DFT results

SCAN gives orthorhombic B3 Ga1 N3 P1 in Pmm2 (remark: doubtful) a conduction-band effective mass of 0.61 m_0.